Computed values

orthorhombic Ca3TeSe2 in Immm | r2SCAN+rVV10 shifted to the HSE06 gap | refractive index for 589 nm light polarised parallel to the a-axis: 2.46 | index of refraction for b-polarized light (589 nm): 2.45 | refractive index n in the crystallographic c direction at λ = 589 nm: 2.45
tetragonal Y2Rh3PtSi4 in P-4m2 | r²SCAN | V_zz(Y): 3.66 ×10²¹ V/m² | (V_xx − V_yy)/V_zz at the Y site: 0.08
monoclinic Ca2MoO4F in C2/m | HSE06 | magnitude of the largest Mo magnetic moment within atomic spheres: 0.48 μ_B
tetragonal ordered Zr0.5Ti2.5Co2 in P4/mmm | r²SCAN | atomic volume: 15 Å³ per atom
tetragonal Sr2NiPd3Ga4 in P-4m2 | r²SCAN | reflectance (λ = 450 nm): 61 % | reflectance (λ = 550 nm): 65 % | reflectance (λ = 633 nm): 69 % | reflectance (λ = 650 nm): 69 %
tetragonal Ni4Rh in I4/m | r²SCAN | Fermi-level density of states: 1.13 per eV per atom
orthorhombic NaFePO4 in Pnma | HSE06 | magnitude of the largest Fe magnetic moment within atomic spheres: 3.40 μ_B
tetragonal La4CuZn3 in P4/mmm | r²SCAN | atomic volume: 26 Å³ per atom
cubic Ca4Rh7Sn6 in Im-3m | r²SCAN | plasma frequency ω_p: 2.87 eV | √⟨v_F²⟩: 4.26 ×10⁵ m/s | resistivity–mean free path product (ρλ): 26.6 ×10⁻¹⁶ Ω m²
cubic Sc4PdGa12 in Im-3m | r²SCAN | Sc-3d N(E_F) per eV per Sc atom: 0.35 | Pd-4d N(E_F) per eV per Pd atom: 0.063 | Ga-4s N(E_F) per eV per Ga atom: 0.044 | Ga-4p N(E_F) per eV per Ga atom: 0.12
monoclinic Cu2HfTe2Se in C2/m | r²SCAN | occupied Te 5p band center relative to the valence band maximum: -3.34 eV | 4p-projected electron count per Se site in the occupied bands: 4.6 | occupied Se 4p band center relative to the valence band maximum: -3.90 eV
tetragonal TbOs2Si2 in I4/mmm | r²SCAN | 5d-projected electron count per Tb site in the occupied bands: 2.1 | DOS-weighted average of E − E_F over occupied Tb 5d states: -2.91 eV | 5d-projected electron count per Os site in the occupied bands: 7.3 | DOS-weighted average of E − E_F over occupied Os 5d states: -2.69 eV | 3p-projected electron count per Si site in the occupied bands: 2.8 | DOS-weighted average of E − E_F over occupied Si 3p states: -3.99 eV